Calculated properties

Formula  Space group  Case  Method  Total magnetic moment per atom [μB/atom]
FeCoSi  P3m1  +2% biaxial strain in the (11-20) plane  WC  1.0
Pt4CoRhCu8  #10  -  LDA  0.1
Mn6FeGaO2  #225  -  HSE06  2.6
MnFe3PtNi  #25  -  r2SCAN  2.3
Pu2Co  #189  -  SOGGA  3.4
C14H8Fe2N6O4S4  #2  P = 6 GPa  SCAN  0.1
Fe3Co3Ni2  Fmmm  -  PBEsol  1.7
Fe4Al  #87  -  r2SCAN  2.0